| formula | space group | case | theory | remark | theoretical band gap [eV] | measured |
|---|---|---|---|---|---|---|
| Ti3V2Ge3 | P6_3/mcm | - | PBE+D2 | - | 0.0 | - |
| ordered Ga0.25Al0.75As0.5Sb0.5 | P3m1 | - | r²SCAN | doubtful: the gap is so narrow that the bands may be crossed or inverted | 0.1 | - |
| IGZO | R3m | - | HSE06 | - | 3.1 | InGaZnO4 (phase not stated): band gap = 3.4 eV |
| K5AgS3 | P-62m | -3% biaxial strain in the (0001) plane | r²SCAN | - | 1.6 | - |